Simulation summary

| compound | symmetry | theory | bulk modulus [GPa] |
|---|---|---|---|
| Cr2GaN | R3m | PET-OMat-S (machine-learned potential) | 151 |
| ordered CoSi<sub>0.5</sub>Ge<sub>1.5</sub> | Pn-3m | SOGGA11 | 125 |
| Co<sub>3</sub>SiGe<sub>2</sub> | P-3m1 | PBEsol | 192 |
| La3Rh2In2Ga | Amm2 | HSE06 | 61 |
| La<sub>2</sub>Y<sub>3</sub>SbO<sub>8</sub>I<sub>2</sub> | I4mm | SevenNet-l3i5 (machine-learned potential) | 62 |
| CdSnAsSb | Cc | PBEsol | 48 |
| Zr<sub>4</sub>V<sub>8</sub>W<sub>4</sub>CN<sub>7</sub> | Fmm2 | MACE-MPA-0 (machine-learned potential) | 249 |
| Ca<sub>5</sub>Zn<sub>4</sub>Ga | P4/mmm | PBEsol | 38 |
| YScC<sub>3</sub>N<sub>6</sub> | Cm | r2SCAN | 117 |
| V<sub>4</sub>AuAlC<sub>2</sub> | P-6m2 | PET-MAD-S 1.6 (machine-learned potential) | 168 |
| LaAuIn3 | Fmm2 | r2SCAN | 72 |
| GdLuNi4Al10 | C2/m | SevenNet-l3i5 (machine-learned potential) | 98 |
| Cd<sub>3</sub>HgSe<sub>2</sub>S<sub>2</sub> | Amm2 | r2SCAN | 56 |
| Pd<sub>7</sub>Te | Fm-3m | HSE06 | 165 |
| L12 ZnPt<sub>3</sub> | Pm-3m | PBEsol | 247 |
| AuInSn | P4<sub>2</sub>/mmc | HSE06 | 69 |